First-principles data

r2SCAN molecular dynamics run on monolayer of MoS2, then modified (added O: 5.7 per nm²), recoil ejection of SO3 from the surface, kick along the outward normal to the group SO3 as a whole with ligands that it shared with its neighbours, which has 1 S-Mo, 1 S-O and 1 O-Mo bonds to the surface and whose S lies 1.18 Å below the highest atom, 1.40 nm² cell at 0 K, one trajectory after a recoil of 3.903 eV (remark: may be off, as the trajectory didn't conserve energy well) finished: outward normal displacement Δz of SO3 at 19.75 fs = 0.540 angstrom, outward normal displacement Δz of SO3 at 43.72 fs = 1.00 angstrom, outward normal displacement Δz of SO3 at 79.5 fs = 1.51 angstrom, outward normal displacement Δz of SO3 at 118.5 fs = 2.00 angstrom, outward normal displacement Δz of SO3 at 160.49 fs = 2.53 angstrom